First-principles data

Sc₂GeSiO₇ (Cm, no. 8) was studied in PBEsol (remark: doubtful), where its directionally averaged hole effective mass (harmonic mean) equals 2.916 m₀.